Relaxed structures from a DFT study of Mn on Al's site in Al8SbAs7 (F-43m)

They can include metastable forms and reference structures, such as a clean host or a free molecule. Learned potentials proposed many of the starting structures, and made any amorphous part.

A periodic cell (Al31As28MnSb4, charge +4, atomic moments summing to 3.8 μB), relaxed in r2SCAN with forces of up to 0.14 eV/Å left:
64
Lattice="0 11.485 0 -11.485 0 0 0 0 11.485" pbc="T T T"
As -2.859 2.851 0.029
As -8.633 8.625 0.029
Sb -0.003 11.481 -0.001
Al -4.313 1.42 1.428
Al -1.413 4.317 1.421
Al -10.064 7.171 1.428
Al -7.166 10.07 1.421
Al -9.956 1.528 1.498
Al -7.249 4.235 1.502
Al -4.199 7.285 1.502
Al -1.495 9.989 1.488
As -2.855 0.022 2.848
As -11.462 8.629 2.848
As -5.729 2.882 2.87
As -0.015 2.871 2.872
As -2.87 5.721 2.87
As -8.601 5.755 2.87
As -5.762 8.614 2.869
As -8.614 11.469 2.872
Al -7.237 1.532 4.218
Al -9.952 4.247 4.218
Al -1.483 7.299 4.203
Al -4.185 10.001 4.203
Al -1.417 1.419 4.305
Al -4.291 4.311 4.325
Al -7.173 7.193 4.325
Al -10.065 10.066 4.305
As -11.477 0.007 5.727
As -2.864 2.855 5.718
Sb -0.011 5.737 5.739
As -8.629 8.62 5.717
Sb -5.748 11.472 5.739
As -8.617 2.867 5.762
As -5.758 5.726 5.769
As -2.873 8.611 5.756
Al -1.408 10.076 7.139
Al -10.062 1.422 7.156
Al -4.21 1.525 7.247
Al -1.493 4.221 7.218
Al -7.181 4.303 7.193
Mn -4.307 7.177 7.188
Al -9.958 7.274 7.247
Al -7.263 9.991 7.218
As -8.616 0.016 8.61
As -11.467 2.868 8.61
As -5.771 2.85 8.627
As -8.634 5.713 8.626
As -2.876 5.715 8.611
As -5.768 8.607 8.611
As -0.026 8.615 8.604
As -2.869 11.457 8.604
Al -1.495 1.52 9.955
Al -4.207 4.215 9.983
Al -7.27 7.277 9.982
Al -9.964 9.989 9.955
Al -7.178 1.413 10.068
Al -10.071 4.306 10.068
Al -1.426 7.176 10.051
Al -4.307 10.058 10.051
As -8.613 2.871 11.465
Sb -5.761 5.723 11.481
As -0.003 5.737 11.482
As -2.868 8.617 11.456
As -5.746 11.481 11.482

A periodic cell (Al31As28MnSb4, charge +2, atomic moments summing to 2.7 μB), relaxed in r2SCAN with forces of up to 0.11 eV/Å left:
64
Lattice="0 11.485 0 -11.485 0 0 0 0 11.485" pbc="T T T"
As -2.856 2.855 0.018
As -8.629 8.628 0.017
Al -4.303 1.425 1.43
Al -1.417 4.311 1.424
Al -10.059 7.181 1.43
Al -7.173 10.066 1.424
Al -9.975 1.509 1.492
Al -7.241 4.242 1.496
Al -4.214 7.27 1.494
Al -1.486 9.997 1.484
As -2.857 0.014 2.851
As -5.734 2.88 2.869
As -0.003 2.874 2.869
As -2.867 5.732 2.865
As -8.604 5.75 2.868
As -11.47 8.627 2.852
As -5.752 8.617 2.865
As -8.61 11.481 2.869
Al -7.234 1.513 4.235
Al -9.971 4.25 4.235
Al -1.482 7.278 4.225
Al -4.206 10.002 4.225
Al -1.418 1.423 4.298
Al -4.286 4.308 4.317
Al -7.176 7.197 4.317
Al -10.061 10.066 4.298
As -11.478 0.006 5.728
As -2.864 2.854 5.723
Sb -0.005 5.739 5.736
As -8.63 8.62 5.723
Sb -5.744 11.479 5.736
As -8.614 2.87 5.75
As -5.761 5.723 5.761
As -2.875 8.609 5.753
Al -1.417 10.067 7.149
Al -10.057 1.427 7.154
Al -4.23 1.506 7.242
Al -1.484 4.223 7.212
Al -7.186 4.298 7.197
Mn -4.306 7.178 7.19
Al -9.977 7.254 7.242
Al -7.26 10 7.212
As -8.619 0.014 8.613
As -11.469 2.865 8.613
As -5.757 2.857 8.623
As -8.627 5.726 8.623
As -2.87 5.709 8.609
As -5.775 8.613 8.609
As -0.011 8.618 8.601
As -2.866 11.472 8.601
Al -1.489 1.501 9.975
Al -4.219 4.221 9.997
Al -1.423 7.182 10.042
Al -7.263 7.265 9.997
Al -9.984 9.995 9.976
Al -4.302 10.06 10.042
Al -7.177 1.422 10.06
Al -10.062 4.306 10.06
Sb -11.481 0.005 11.479
As -5.745 0 11.482
As -8.612 2.872 11.472
Sb -5.753 5.731 11.474
As 0.001 5.739 11.482
As -2.864 8.62 11.458

A periodic cell (Al31As28MnSb4, charge +2, atomic moments summing to 3.8 μB), relaxed in r2SCAN with forces of up to 0.11 eV/Å left:
64
Lattice="0 11.485 0 -11.485 0 0 0 0 11.485" pbc="T T T"
As -2.862 2.858 0.016
As -8.625 8.622 0.015
Al -4.302 1.424 1.431
Al -1.421 4.318 1.425
Al -10.06 7.182 1.43
Al -7.165 10.063 1.425
Al -9.966 1.519 1.496
Al -7.239 4.245 1.495
Al -4.225 7.258 1.494
Al -1.488 9.996 1.489
As -2.858 0.014 2.854
As -5.735 2.874 2.861
As -0.009 2.873 2.867
As -8.61 5.749 2.861
As -2.869 5.734 2.865
As -11.47 8.625 2.854
As -5.749 8.615 2.865
As -8.611 11.475 2.867
Al -7.23 1.517 4.238
Al -9.967 4.253 4.239
Al -1.486 7.278 4.228
Al -4.206 9.998 4.228
Al -1.422 1.423 4.303
Al -4.3 4.315 4.309
Al -7.169 7.184 4.309
Al -10.061 10.062 4.303
As -11.479 0.004 5.729
As -8.617 2.866 5.747
As -2.871 2.861 5.719
As -5.762 5.722 5.745
Sb -0.011 5.741 5.734
As -8.623 8.613 5.719
Sb -5.743 11.474 5.735
As -2.878 8.606 5.755
Al -1.419 10.064 7.148
Al -10.058 1.426 7.154
Al -4.231 1.515 7.243
Al -1.495 4.237 7.218
Al -7.178 4.306 7.181
Mn -4.314 7.169 7.186
Al -9.969 7.252 7.243
Al -7.247 9.988 7.218
As -8.614 0.011 8.609
As -11.473 2.87 8.609
As -5.757 2.863 8.615
As -8.621 5.727 8.615
As -2.874 5.721 8.626
As -5.762 8.609 8.626
As -0.014 8.615 8.601
As -2.869 11.47 8.601
Al -1.491 1.513 9.977
Al -4.23 4.23 10.001
Al -7.254 7.254 10.001
Al -9.971 9.993 9.977
Al -7.172 1.425 10.055
Al -10.059 4.312 10.055
Al -1.422 7.182 10.052
Al -4.302 10.062 10.053
As -5.745 0.002 11.481
Sb 0.001 0 11.475
As -8.612 2.872 11.466
As -11.482 5.739 11.481
Sb -5.751 5.733 11.481
As -2.866 8.617 11.465

A periodic cell (Al31As28MnSb4, atomic moments summing to 3.8 μB), relaxed in r2SCAN:
64
Lattice="0 11.485 0 -11.485 0 0 0 0 11.485" pbc="T T T"
As -2.861 2.865 0.012
As -11.471 5.742 -0.001
Sb -5.742 5.741 0.005
As -8.619 8.623 0.011
As -2.859 8.624 0.003
Al -4.305 1.428 1.43
Al -1.427 4.317 1.426
Al -10.056 7.178 1.429
Al -7.166 10.057 1.426
Al -9.985 1.499 1.486
Al -7.24 4.243 1.485
Al -4.245 7.239 1.488
Al -1.483 10.001 1.495
As -2.862 0.016 2.863
As -5.74 2.864 2.855
As -0.005 2.873 2.866
As -8.621 5.743 2.854
As -2.87 5.738 2.867
As -11.468 8.622 2.862
As -5.746 8.615 2.866
As -8.611 11.479 2.866
Al -7.234 1.493 4.236
Al -9.991 4.249 4.237
Al -1.496 7.258 4.23
Al -4.226 9.987 4.231
Al -1.429 1.435 4.31
Al -4.334 4.314 4.296
Al -7.172 7.151 4.294
Al -10.05 10.055 4.309
As -11.479 0.005 5.736
As -8.618 2.865 5.741
As -2.881 2.877 5.724
As -5.761 5.727 5.718
Sb -0.003 5.749 5.737
As -8.608 8.603 5.723
As -2.861 8.622 5.745
Sb -5.735 11.482 5.737
Al -7.17 4.314 7.146
Al -10.054 1.431 7.154
Al -4.247 1.496 7.233
Al -1.512 4.262 7.217
Al -9.987 7.236 7.233
Mn -4.317 7.167 7.189
Al -7.223 9.972 7.216
Al -1.43 10.053 7.151
As -8.604 0.005 8.606
As -11.479 2.88 8.607
As -5.744 2.878 8.603
As -8.607 5.739 8.604
As 0 8.62 8.608
As -2.864 11.483 8.608
As -2.854 5.742 8.667
As -5.745 8.629 8.666
Al -7.164 1.436 10.043
Al -1.492 1.498 9.977
Al -4.244 4.239 9.997
Al -10.047 4.318 10.044
Al -7.246 7.237 9.999
Al -9.985 9.992 9.977
Al -1.417 7.183 10.066
Al -4.3 10.064 10.065
Sb -11.478 0.007 11.48
As -5.741 0.011 11.484
As -8.612 2.871 11.466

A periodic cell (Al31As28MnSb4, charge -2, atomic moments summing to 4.2 μB), relaxed in r2SCAN:
64
Lattice="0 11.485 0 -11.485 0 0 0 0 11.485" pbc="T T T"
As -5.742 0.014 0.008
Sb 0 0 0.001
As -2.863 2.866 0.007
As -11.47 5.742 0.008
As -8.617 8.621 0.007
Al -4.298 1.442 1.435
Al -1.44 4.304 1.439
Al -10.042 7.186 1.435
Al -7.18 10.044 1.439
Al -9.981 1.503 1.495
Al -7.241 4.243 1.495
Al -4.242 7.242 1.494
Al -1.504 9.98 1.5
As -2.868 0.021 2.859
As -5.732 2.866 2.858
As -0.003 2.872 2.863
As -2.866 5.741 2.868
As -8.618 5.752 2.858
As -11.463 8.616 2.859
As -5.743 8.618 2.868
As -8.612 11.481 2.863
Al -7.243 1.501 4.235
Al -9.984 4.241 4.234
Al -1.498 7.266 4.238
Al -4.218 9.986 4.238
Al -1.44 1.44 4.303
Al -4.324 4.307 4.303
Al -7.177 7.16 4.303
Al -10.044 10.045 4.303
As -11.477 0.008 5.735
Sb -5.744 0 5.734
As -8.621 2.864 5.736
As -2.868 2.876 5.73
Sb -11.484 5.74 5.734
As -5.775 5.709 5.705
As -8.608 8.616 5.729
As -2.841 8.643 5.713
Al -10.047 1.436 7.171
Al -4.242 1.498 7.237
Al -7.179 4.305 7.153
Al -9.985 7.242 7.237
Mn -4.309 7.175 7.173
Al -1.442 10.041 7.154
Al -1.495 4.238 7.263
Al -7.245 9.989 7.263
As -8.62 0.024 8.613
As -11.459 2.864 8.613
As -5.741 2.881 8.606
As -8.603 5.743 8.606
As -2.831 5.727 8.638
As -0.005 8.618 8.608
As -5.757 8.652 8.638
As -2.866 11.479 8.608
Al -7.173 1.444 10.041
Al -1.498 1.499 9.979
Al -4.213 4.245 9.978
Al -10.04 4.311 10.041
Al -1.434 7.157 10.046
Al -7.239 7.271 9.978
Al -9.986 9.986 9.979
Al -4.327 10.05 10.046
As -8.61 2.874 11.468
Sb -5.743 5.741 11.475
As -2.869 8.616 11.467

A periodic cell (Al31As28MnSb4, charge -1, atomic moments summing to 4.4 μB), relaxed in r2SCAN:
64
Lattice="0 11.485 0 -11.485 0 0 0 0 11.485" pbc="T T T"
Sb -11.484 0.001 -0.001
As -5.743 0.015 0.003
As -2.864 2.863 0.01
As -11.469 5.741 0.003
As -8.621 8.62 0.01
Al -4.306 1.431 1.428
Al -1.43 4.314 1.429
Al -10.053 7.178 1.428
Al -7.169 10.054 1.429
Al -9.989 1.495 1.487
Al -7.231 4.253 1.486
Al -4.247 7.236 1.488
Al -1.493 9.991 1.49
As -2.867 0.015 2.86
As -5.736 2.863 2.855
As -0.002 2.871 2.865
As -8.621 5.747 2.855
As -2.867 5.739 2.869
As -11.469 8.617 2.861
As -5.744 8.617 2.869
As -8.612 11.482 2.865
Al -7.233 1.493 4.244
Al -9.991 4.251 4.244
Al -1.491 7.258 4.247
Al -4.226 9.993 4.247
Al -1.431 1.433 4.31
Al -4.331 4.311 4.305
Al -7.173 7.152 4.305
Al -10.051 10.052 4.31
As -11.476 0.008 5.737
Sb -5.743 -0.001 5.736
As -8.62 2.864 5.738
As -2.867 2.877 5.732
As -5.771 5.713 5.7
Sb 0 5.742 5.736
As -8.606 8.617 5.732
As -2.844 8.64 5.715
Al -7.17 4.314 7.142
Al -1.433 10.05 7.146
Al -10.052 1.432 7.165
Al -4.247 1.494 7.23
Al -9.99 7.237 7.229
Mn -4.315 7.169 7.176
Al -1.484 4.246 7.252
Al -7.238 10 7.252
As -8.621 0.02 8.612
As -11.464 2.863 8.612
As -5.74 2.882 8.607
As -8.602 5.744 8.607
As -2.83 5.715 8.638
As -0.005 8.616 8.61
As -5.769 8.654 8.638
As -2.868 11.479 8.61
Al -7.168 1.44 10.044
Al -1.49 1.492 9.986
Al -10.044 4.316 10.044
Al -4.22 4.251 9.989
Al -7.233 7.263 9.989
Al -9.993 9.994 9.987
Al -1.428 7.15 10.05
Al -4.333 10.056 10.05
As -8.609 2.874 11.474
Sb -5.741 5.743 11.475
As -2.867 8.617 11.471

A periodic cell (Al31As28MnSb4, charge +1, atomic moments summing to 3.2 μB), relaxed in r2SCAN with forces of up to 0.11 eV/Å left:
64
Lattice="0 11.485 0 -11.485 0 0 0 0 11.485" pbc="T T T"
As -2.862 2.864 0.011
Sb -5.743 5.742 -0.001
As -8.62 8.621 0.01
Al -4.298 1.427 1.431
Al -1.429 4.319 1.426
Al -10.057 7.186 1.431
Al -7.165 10.055 1.426
Al -9.976 1.508 1.49
Al -7.233 4.251 1.489
Al -4.245 7.239 1.486
Al -1.487 9.996 1.488
As -2.858 0.013 2.859
As -5.737 2.874 2.863
As -0.005 2.875 2.865
As -8.61 5.747 2.863
As -2.867 5.745 2.866
As -11.471 8.625 2.859
As -5.739 8.617 2.866
As -8.608 11.479 2.866
Al -7.232 1.504 4.237
Al -9.98 4.252 4.237
Al -1.488 7.26 4.23
Al -4.223 9.995 4.229
Al -1.424 1.429 4.303
Al -4.296 4.316 4.306
Al -7.168 7.188 4.306
Al -10.055 10.06 4.303
As -11.481 0.003 5.729
As -8.616 2.868 5.745
As -2.871 2.864 5.726
As -5.761 5.723 5.74
Sb -0.004 5.746 5.74
As -8.62 8.614 5.726
Sb -5.737 11.48 5.739
As -2.873 8.61 5.754
Al -10.057 1.426 7.153
Al -4.248 1.503 7.236
Al -1.494 4.243 7.216
Al -7.179 4.304 7.177
Al -9.981 7.236 7.236
Mn -4.312 7.172 7.186
Al -7.241 9.99 7.216
Al -1.423 10.06 7.152
As -8.611 0.013 8.612
As -11.47 2.873 8.611
As -5.751 2.866 8.613
As -8.618 5.733 8.612
As -2.873 5.723 8.631
As -5.76 8.61 8.631
As -0.005 8.617 8.603
As -2.867 11.479 8.603
Al -1.492 1.505 9.976
Al -4.25 4.232 9.997
Al -7.252 7.234 9.996
Al -9.98 9.992 9.977
Al -7.168 1.43 10.054
Al -10.054 4.316 10.054
Al -1.424 7.188 10.052
Al -4.295 10.06 10.052
Sb -11.482 0.004 11.478
As -5.741 0.002 11.483
As -8.61 2.874 11.472
As -11.482 5.743 11.483
As -2.867 8.617 11.475

A periodic cell (Al31As28MnSb4, charge +1, atomic moments summing to 4.3 μB), relaxed in r2SCAN:
64
Lattice="0 11.485 0 -11.485 0 0 0 0 11.485" pbc="T T T"
As -5.744 0.011 0.001
As -2.861 2.858 0.016
As -11.472 5.74 0.001
Sb -5.751 5.733 -0.001
As -8.626 8.623 0.015
Al -4.309 1.426 1.43
Al -1.422 4.319 1.425
Al -10.058 7.175 1.43
Al -7.165 10.062 1.425
Al -9.973 1.51 1.491
Al -7.246 4.238 1.49
Al -4.226 7.258 1.495
Al -1.484 10 1.497
As -2.861 0.018 2.858
As -5.741 2.861 2.851
As -0.01 2.87 2.867
As -8.622 5.743 2.852
As -2.872 5.73 2.867
As -11.466 8.623 2.858
As -5.754 8.612 2.867
As -8.614 11.474 2.867
Al -7.235 1.507 4.239
Al -9.977 4.249 4.239
Al -1.494 7.277 4.231
Al -4.207 9.99 4.231
Al -1.429 1.43 4.311
Al -4.341 4.311 4.296
Al -7.173 7.143 4.296
Al -10.054 10.055 4.311
As -11.48 0.005 5.734
As -8.621 2.863 5.746
As -2.883 2.875 5.717
As -5.759 5.724 5.716
Sb -0.01 5.743 5.733
As -8.609 8.602 5.717
As -2.864 8.619 5.747
Sb -5.741 11.474 5.733
Al -7.166 4.318 7.144
Al -1.426 10.057 7.147
Al -10.056 1.427 7.154
Al -4.231 1.51 7.241
Al -1.517 4.259 7.221
Mn -4.321 7.163 7.186
Al -9.974 7.253 7.241
Al -7.225 9.967 7.221
As -8.604 0.005 8.603
As -11.479 2.88 8.603
As -5.753 2.875 8.605
As -8.609 5.731 8.605
As -0.01 8.617 8.607
As -2.866 11.474 8.607
As -2.856 5.743 8.666
As -5.741 8.628 8.666
Al -7.165 1.43 10.046
Al -1.49 1.511 9.976
Al -4.225 4.237 10.001
Al -10.054 4.319 10.046
Al -7.248 7.259 10.001
Al -9.974 9.994 9.976
Al -1.416 7.176 10.068
Al -4.308 10.068 10.068
Sb -11.484 0.001 11.473
As -8.615 2.869 11.458
As -2.858 8.626 11.479

A periodic cell (Al31As28MnSb4, charge +3, atomic moments summing to 2.2 μB), relaxed in r2SCAN with forces of up to 0.17 eV/Å left:
64
Lattice="0 11.485 0 -11.485 0 0 0 0 11.485" pbc="T T T"
As -2.847 2.86 0.016
Sb -5.756 5.727 0
As -8.622 8.635 0.014
Al -4.303 1.429 1.416
Al -1.408 4.323 1.417
Al -10.053 7.18 1.416
Al -7.16 10.074 1.417
Al -9.971 1.512 1.488
Al -7.249 4.234 1.495
Al -4.208 7.275 1.489
Al -1.485 9.998 1.473
As -2.843 0.029 2.844
As -11.454 8.639 2.844
As -5.725 2.883 2.863
As -0.002 2.877 2.855
As -2.861 5.734 2.86
As -8.6 5.758 2.864
As -5.749 8.621 2.86
As -8.606 11.48 2.855
Al -7.232 1.512 4.208
Al -9.971 4.252 4.209
Al -1.479 7.297 4.19
Al -4.187 10.005 4.189
Al -1.405 1.435 4.295
Al -4.283 4.316 4.312
Al -7.166 7.2 4.312
Al -10.048 10.078 4.295
As -11.468 0.015 5.72
Sb -5.736 0 5.737
As -8.612 2.87 5.737
As -2.858 2.866 5.713
Sb -11.484 5.748 5.737
As -8.617 8.625 5.713
As -5.75 5.733 5.765
As -2.865 8.619 5.761
Al -10.052 1.431 7.149
Al -1.399 10.084 7.142
Al -4.206 1.513 7.232
Al -1.491 4.232 7.208
Al -7.184 4.298 7.176
Mn -4.298 7.184 7.178
Al -9.969 7.277 7.232
Al -7.25 9.992 7.208
As -8.606 0.017 8.604
As -11.465 2.877 8.604
As -5.763 2.854 8.611
As -8.629 5.72 8.611
As -2.88 5.729 8.614
As -5.752 8.605 8.613
As -0.011 8.626 8.598
As -2.856 11.473 8.598
Al -1.485 1.51 9.952
Al -4.221 4.213 9.975
Al -1.417 7.199 10.046
Al -7.268 7.262 9.972
Al -9.973 9.997 9.951
Al -4.283 10.067 10.046
Al -7.176 1.422 10.059
Al -10.06 4.307 10.059
Sb -11.479 0.004 11.478
As -5.738 0 11.47
As -8.612 2.87 11.466
As -11.482 5.745 11.47
As -2.861 8.622 11.457

A periodic cell (Al31As28MnSb4, charge +3, atomic moments summing to 4.3 μB), relaxed in r2SCAN with forces of up to 0.13 eV/Å left:
64
Lattice="0 11.485 0 -11.485 0 0 0 0 11.485" pbc="T T T"
Sb -0.001 -0.001 0
As -2.864 2.86 0.024
Sb -5.751 5.733 0.009
As -8.624 8.62 0.023
Al -4.307 1.421 1.429
Al -1.42 4.321 1.422
Al -10.063 7.177 1.429
Al -7.163 10.064 1.422
Al -9.963 1.521 1.494
Al -7.245 4.239 1.499
Al -4.22 7.263 1.492
Al -1.492 9.992 1.491
As -2.855 0.021 2.856
As -5.731 2.874 2.865
As -0.014 2.87 2.868
As -2.868 5.731 2.871
As -8.609 5.752 2.865
As -11.463 8.629 2.856
As -5.752 8.616 2.871
As -8.613 11.47 2.868
Al -7.237 1.517 4.219
Al -9.966 4.247 4.219
Al -1.49 7.287 4.208
Al -4.196 9.994 4.208
Al -1.42 1.425 4.309
Al -4.3 4.315 4.315
Al -7.169 7.184 4.315
Al -10.059 10.064 4.309
As -11.477 0.006 5.729
As -2.869 2.864 5.721
As -5.761 5.723 5.747
Sb -0.008 5.742 5.742
As -8.62 8.615 5.721
Sb -5.742 11.476 5.742
As -8.62 2.864 5.753
As -2.874 8.609 5.763
Al -1.414 10.07 7.143
Al -10.062 1.422 7.157
Al -4.223 1.518 7.239
Al -1.499 4.235 7.222
Al -7.179 4.305 7.172
Mn -4.318 7.165 7.187
Al -9.966 7.261 7.239
Al -7.248 9.985 7.222
As -8.611 0.015 8.611
As -11.469 2.873 8.611
As -5.766 2.859 8.616
As -8.625 5.718 8.616
As -2.875 5.728 8.63
As -5.756 8.608 8.63
As -0.018 8.616 8.605
As -2.868 11.466 8.606
Al -1.494 1.517 9.959
Al -4.229 4.222 9.979
Al -7.262 7.254 9.979
Al -9.968 9.99 9.96
Al -7.173 1.422 10.062
Al -10.062 4.311 10.062
Al -1.421 7.184 10.058
Al -4.3 10.062 10.059
As -5.745 0 11.482
As -8.612 2.872 11.468
As 0.001 5.739 11.482
As -2.866 8.618 11.467

A periodic cell (Al63As56MnSb8, atomic moments summing to 3.8 μB), relaxed in r2SCAN:
128
Lattice="-11.485 0 11.485 0 11.485 11.485 -11.485 11.485 0" pbc="T T T"
As -2.885 2.886 0.009
Sb -5.742 5.744 0.002
As -8.599 8.605 0.01
As -2.885 0.008 2.887
As -5.737 2.876 2.877
As -0.095 2.866 2.868
As -8.609 5.75 2.876
As -2.883 5.756 2.881
As -11.476 8.604 2.884
As -5.73 8.606 2.881
As -8.613 11.396 2.872
Al -4.31 4.316 4.318
Al -7.169 7.177 4.317
Al -10.045 10.035 4.332
Al -12.941 12.925 4.334
Sb -11.484 5.743 5.743
As -5.739 5.748 5.747
Sb -17.226 11.485 5.745
As -11.493 11.481 5.742
Sb -5.736 11.485 5.749
As -8.631 14.341 5.728
Sb -11.482 17.231 5.749
As -8.609 2.875 5.751
As -2.88 2.881 5.757
As -8.606 8.607 5.754
As -2.858 8.622 5.767
Al -7.168 4.317 7.177
Al -9.991 7.241 7.237
Al -4.306 7.179 7.181
Al -12.919 10.05 7.173
Al -7.23 9.988 7.248
Al -10.062 12.91 7.172
Al -15.729 12.98 7.24
Al -12.98 15.741 7.247
As -8.595 0.009 8.602
As -11.476 2.887 8.601
As -5.726 2.881 8.604
As -8.606 5.758 8.603
As -2.859 5.767 8.626
As -11.494 8.613 8.614
As -5.72 8.622 8.627
As -14.356 11.476 8.613
As -8.616 11.489 8.614
As -2.846 11.488 8.641
As -11.481 14.356 8.615
As -5.757 14.355 8.607
As -8.615 17.216 8.607
Al -10.042 4.331 10.031
Al -7.228 7.241 9.994
Al -9.993 9.988 9.99
Al -18.636 12.929 10.03
Al -12.981 12.978 9.989
Al -15.724 15.742 9.991
Al -12.919 7.172 10.051
Al -15.796 10.05 10.051
Al -4.303 10.066 10.072
Al -7.178 12.917 10.053
Al -10.053 15.793 10.053
Al -12.901 18.67 10.071
As -8.619 2.864 11.396
As -11.491 5.737 11.478
As -14.356 8.613 11.477
As -8.616 8.61 11.489
Sb -22.918 11.544 11.539
As -17.229 11.482 11.477
Sb -11.485 11.486 11.484
As -5.748 11.491 11.493
As -14.356 14.356 11.489
As -8.613 14.358 11.483
Sb -17.22 17.232 11.49
As -11.477 17.224 11.493
As -14.327 20.127 11.493
Al -12.941 4.332 12.926
Al -10.062 7.167 12.908
Al -18.636 10.035 12.926
Al -7.179 10.05 12.917
Al -15.798 12.909 12.908
Al -4.313 12.921 12.921
Al -18.742 15.71 12.948
Al -12.917 15.793 12.916
Al -10.048 18.659 12.921
Al -15.732 7.241 12.98
Al -12.979 9.989 12.977
Al -9.991 12.98 12.979
Al -7.235 15.735 12.982
Al -15.722 18.732 12.983
Al -12.954 21.504 13.022
Mn -21.386 13.072 13.072
As -8.63 5.724 14.339
As -17.241 14.342 14.338
As -11.48 8.611 14.354
As -5.756 8.605 14.354
As -14.355 11.489 14.354
As -8.612 11.483 14.357
As -11.487 14.359 14.357
As -14.362 17.216 14.355
Al -12.977 7.243 15.741
Al -15.721 9.988 15.74
Al -18.742 12.952 15.711
Al -7.234 12.981 15.737
Al -21.505 15.709 15.71
Al -9.987 15.735 15.735
Al -12.986 18.714 15.735
Al -15.744 21.465 15.735
Al -10.051 10.051 15.791
Al -12.916 12.918 15.792
Al -15.814 15.785 15.782
Al -18.672 18.638 15.781
As -8.614 8.604 17.213
As -11.477 11.491 17.221
As -14.363 14.356 17.213
As -17.235 17.22 17.219
As -14.361 20.093 17.231
Al -18.672 15.784 18.641
Al -12.899 10.067 18.668
Al -10.049 12.92 18.658
Al -15.721 12.985 18.733
Al -12.988 15.735 18.712
Al -21.471 18.733 18.732
Al -15.801 18.653 18.654
Al -18.72 21.464 18.712
As -14.361 17.231 20.095
As -22.963 20.126 20.129
As -17.223 20.093 20.095
Al -12.958 13.021 21.497
Al -15.744 15.735 21.467
Al -18.72 18.714 21.469
Al -21.433 21.504 21.502

A periodic cell (Al63As56MnSb8, charge -1, atomic moments summing to 4.3 μB), relaxed in r2SCAN:
128
Lattice="-11.485 0 11.485 0 11.485 11.485 -11.485 11.485 0" pbc="T T T"
As -2.867 2.869 0.006
As -8.613 8.615 0.004
As -5.738 2.87 2.872
As -0.073 2.899 2.904
As -8.615 5.747 2.871
As -2.884 5.747 2.875
As -11.484 8.616 2.874
As -5.739 8.603 2.874
As -8.592 11.415 2.896
As -14.353 11.486 2.873
Al -4.312 4.314 4.316
Al -7.174 7.176 4.315
Al -10.033 10.046 4.312
Al -12.927 12.937 4.315
As -8.615 2.869 5.749
Sb -11.489 5.742 5.746
As -5.743 5.743 5.746
As -8.614 8.602 5.75
Sb -17.227 11.48 5.745
As -11.489 11.481 5.734
As -8.623 14.346 5.73
As -2.884 2.872 5.753
As -2.87 8.616 5.753
Sb -5.732 11.49 5.756
Sb -11.481 17.24 5.759
Al -7.174 4.313 7.178
Al -9.986 7.236 7.24
Al -4.311 7.177 7.178
Al -7.234 9.989 7.235
Al -12.915 10.055 7.167
Al -10.058 12.914 7.162
Al -15.734 12.981 7.241
Al -12.982 15.738 7.238
As -11.482 2.867 8.621
As -5.738 2.871 8.606
As -8.614 5.746 8.605
As -2.87 5.75 8.619
As -11.496 8.608 8.613
As -5.736 8.615 8.619
As -0.002 8.623 8.626
As -20.1 11.486 8.618
As -14.36 11.472 8.613
As -8.618 11.488 8.612
As -2.861 11.483 8.626
As -11.482 14.352 8.613
As -5.75 14.356 8.61
As -8.613 17.218 8.609
Al -10.034 4.311 10.048
Al -7.234 7.233 9.991
Al -9.993 9.985 9.987
Al -18.659 12.936 10.047
Al -12.985 12.977 9.988
Al -15.737 15.737 9.992
Al -12.915 7.164 10.058
Al -15.805 10.055 10.058
Al -4.303 10.055 10.055
Al -7.174 12.914 10.05
Al -10.056 15.797 10.05
Al -12.916 18.667 10.057
As -8.583 2.9 11.414
Sb -17.225 5.742 11.482
As -11.488 5.73 11.486
As -14.361 8.608 11.478
As -8.618 8.609 11.49
As -2.863 8.622 11.485
Sb -22.91 11.538 11.547
As -17.239 11.48 11.485
Sb -11.489 11.48 11.484
As -5.743 11.485 11.487
As -14.36 14.352 11.491
As -8.615 14.354 11.48
Sb -17.215 17.238 11.493
As -11.484 17.226 11.487
Al -12.926 4.311 12.941
Al -10.058 7.161 12.915
Al -18.662 10.046 12.94
Al -7.174 10.05 12.915
Al -15.81 12.913 12.915
Al -4.302 12.916 12.918
Al -18.735 15.72 12.945
Al -12.921 15.797 12.915
Al -10.055 18.67 12.918
Al -15.735 7.237 12.987
Al -12.985 9.985 12.98
Al -9.993 12.977 12.979
Al -7.236 15.735 12.98
Al -15.723 18.732 12.976
Al -12.951 21.504 12.955
Mn -21.392 13.071 13.063
As -8.624 5.726 14.35
As -11.482 8.609 14.355
As -5.751 8.607 14.358
As -14.36 11.487 14.354
As -8.615 11.477 14.357
As -17.243 14.345 14.35
As -11.492 14.354 14.357
As -14.362 17.218 14.358
Al -12.982 7.234 15.739
Al -15.738 9.99 15.739
Al -18.738 12.939 15.72
Al -7.236 12.979 15.736
Al -21.515 15.721 15.724
Al -9.992 15.735 15.736
Al -12.978 18.721 15.727
Al -15.733 21.476 15.727
Al -10.057 10.05 15.798
Al -12.921 12.914 15.798
Al -15.81 15.782 15.785
Al -18.672 18.644 15.785
As -8.614 8.607 17.221
As -11.485 11.484 17.229
As -14.361 14.355 17.222
As -17.233 17.22 17.222
As -14.36 20.094 17.23
Al -18.671 15.783 18.646
Al -12.917 10.055 18.669
Al -10.054 12.916 18.669
Al -15.723 12.971 18.734
Al -12.977 15.723 18.725
Al -21.481 18.733 18.735
Al -15.8 18.654 18.655
Al -18.73 21.476 18.724
As -14.359 17.227 20.097
As -17.226 20.094 20.096
Al -12.949 12.95 21.509
Al -15.731 15.724 21.479
Al -18.729 18.722 21.478
Al -21.501 21.504 21.506
